At the rev-vdW-DF2 level, *CH$_3$CHC(O)CCHCHC → *CH$_3$CC(O)CCHCHC + *H over Ir(111) (remark: not checked against measurements) shows an energy of reaction with all species adsorbed separately of -0.09 eV.
According to B2GP-PLYP-D3(BJ)//ωB97X-D3(BJ), the gas-phase dissociative ionization e⁻ + SeH(OEt) → Se(OEt)⁺ + H + 2 e⁻ (remark: not checked against measurements) has a 0 K thermochemical limit for the reaction of 11.33 eV.
According to ωB97M-V/SMD//B3LYP-D4 with 12 explicit outer waters and a learned potential's vibrations, the aqueous conversion of [In(C2H3N3)(OH)(H2O)4]²⁺ (octahedral, singlet, ligand bound by 1 ring N, protonated at ring N) to [In(C2H3N3)(OH)(H2O)5]²⁺ (pentagonal bipyramidal, singlet, ligand bound by 1 ring N, protonated at ring N) (balanced by liquid water; ligand, in any protonation state: 1,2,3-triazole) (remark: not checked against measurements; unsure by about 10 kJ/mol) has a standard-state Gibbs free energy change (25 °C) of 23.0 kJ/mol.
According to ωB97M(2)//PBE0-D3(BJ), the gas-phase reaction Zr(NHMe)(NMe2)3 → ZrH(NMe2)3 + HN=CH2 (remark: not checked against measurements) has a ΔH$_{rxn}$ at 298 K of 194.7 kJ/mol.
At the r2SCAN+rVV10 level, Si at the coincidence interface of Rh(111) with two sheets of graphene (one solute atom per 0.81 nm², matched at 13:16 surface cells, rotated by 13.9°, graphene strained by -1.6% and -1.6%) (remark: not checked against measurements; an idealized interface, with no sites tried inside the graphene) shows an E$_{seg}$,min (from a bulk Rh substitutional site, negative if bound) of -0.54 eV.
According to r2SCAN on r2SCAN+rVV10 geometries, an unsupported 6-cation-layer HfO$_2$ (101) slab cleaved from the tetragonal P42/nmc phase (indexed on a 3.6 × 3.6 × 5.2 Å cell, 1×2 cell, bare, doped with 2 Y for Hf and 1 O vacancy per 89 Å² cell, dopants in the outermost cation layer) (remark: not checked against measurements; the doped film is only metastable) has a dopant solution energy (bixbyite Y$_2$O$_3$ consumed, monoclinic HfO$_2$ formed) of -1.115 eV per Y and a change in E$_{vac}$(dopant side) − E$_{vac}$(far side) due to doping of -0.15 eV.
At the optB88-vdW//rev-vdW-DF2 level, an adlayer of C2H5 on Al/Ir-terminated IrAl(110) (1.02 nm² cell) (remark: not checked against measurements) shows an E$_{form}$ per adsorbate (mean, 6.8 nm⁻², reference states CH$_4$(g), H$_2$(g)) of 1.24 eV, an E$_{form}$ per adsorbate (mean, 7.8 nm⁻², reference states CH$_4$(g), H$_2$(g)) of 1.40 eV and an E$_{form}$ per adsorbate (mean, 8.8 nm⁻², reference states CH$_4$(g), H$_2$(g)) of 1.73 eV.
At the scalar-relativistic Hartree-Fock level, a pair of neutral Cs and Bi atoms in vacuum (lowest-energy electronic solution found, vs. two non-interacting atoms) (remark: not checked against measurements; lacks spin-orbit coupling, which matters here) shows an interatomic potential at 2 Å of 13.22 eV, an interatomic potential at 2.2 Å of 7.354 eV, an interatomic potential at 2.4 Å of 4.350 eV, an interatomic potential at 2.6 Å of 2.689 eV, an interatomic potential at 2.8 Å of 1.366 eV and an interatomic potential at 3 Å of 0.626 eV.
At the r2SCAN level, interstitial Pt in wurtzite GaN (P63mc) (net spin 0 μB at charge +4 and 1 μB at charge +3) (remark: one charge is never the lowest (negative U); one charge would lose its carrier to a band; such values missed their lab check) shows a ΔE$_{rel}$ at q = +4, initial geometry q = +3 of 0.78 eV, a HR factor, q = +4, starting at the q = +3 geometry of 21, an effective mode energy in charge state +4, one-dimensional +4/+3 configuration coordinate of 32 meV, a ΔE$_{rel}$ at q = +3, initial geometry q = +4 of 0.87 eV, a HR factor, q = +3, starting at the q = +4 geometry of 25 and an effective mode energy in charge state +3, one-dimensional +4/+3 configuration coordinate of 31 meV.
According to CCSD(T)//ωB97X-D3(BJ), O⁻ production by DEA to gas-phase SO(OH) with S(OH) as the neutral fragment (remark: not checked against measurements) has a 0 K thermochemical limit for the reaction of 3.48 eV.
At the r2SCAN level, wurtzite-type ZnO with magnesium substituted on 50% of the cation sites ((0001) film, equibiaxial strain -3%, one SQS realization, cell contents Zn$_{24}$Mg$_{24}$O$_{48}$) (remark: the same calculation in HSE06 missed its lab check) shows a theoretical bandgap energy (counting any defect levels) of 2.46 eV.
According to HSE06, a vacancy of P beside a vacancy of P across the layer in free-standing monolayer phosphorene has an equilibrium charge state at midgap of 0.00 e and a sole thermodynamically stable charge of 0.00 e.